DFT results

1. polar orthorhombic HfO2 [Pca2_1, no. 29], C at the O position (CO), at the O site with 4 Hf neighbors (average distance 2.18 Å), spin moment 0 μB in the +4 charge state and 1 μB in the +3 charge state, with the +4 charge state in a metastable structure: DD-r²SCAN (remark: it has rearranged away from the named sites; such values missed their lab check) relaxation energy (charge +4, from the geometry of charge +3) 1.56 eV, Huang Rhys factor (charge +4, from the geometry of charge +3) 49, effective phonon energy (charge +4, along the +4/+3 configuration coordinate) 28 meV, relaxation energy (charge +3, from the geometry of charge +4) 1.60 eV, Huang Rhys factor (charge +3, from the geometry of charge +4) 44, effective phonon energy (charge +3, along the +4/+3 configuration coordinate) 33 meV
2. c-Si, substitutional Al next to substitutional Pt (AlSi–PtSi), total magnetic moment 1 μB for q = 0 and 0 μB for q = -1: HSE06 hybrid DFT (remark: the spin is unsure; such values missed their lab check) relaxation energy (charge 0, from the geometry of charge -1) 0.15 eV, Huang Rhys factor (charge 0, from the geometry of charge -1) 11, effective phonon energy (charge 0, along the 0/-1 configuration coordinate) 14 meV, relaxation energy (charge -1, from the geometry of charge 0) 0.17 eV, Huang Rhys factor (charge -1, from the geometry of charge 0) 11, effective phonon energy (charge -1, along the 0/-1 configuration coordinate) 15 meV